Calculated properties

[DFT (PBEsol)] CdMgAl4O8 [F-43m]: crystal density = 4.414 g/cm^3, average nearest-neighbor distance ⟨d_NN⟩ = 1.941 Å, cell length a = 8.246 Å, average distance between Al and its 6 nearest neighbours = 1.932 Å
[DFT (PBEsol)] Fe3Sn, (0001) surface slab, thickness ~8 Å, Re replacing the outermost Sn atoms (remark: doubtful): WF = 4.94 eV